{"formula": "ordered In₀.₅Ga₀.₅S", "sg": "I4/mcm, tetragonal", "xc": "r2SCAN+rVV10", "density [g/cm³]": 4.52, "energy above competing phases [meV/atom]": 92, "cohesive energy [eV/atom]": 3.61}
{"formula": "CrZrB₄", "sg": "Cmmm, orthorhombic", "xc": "PBEsol", "volume [Å³/atom]": 8.8}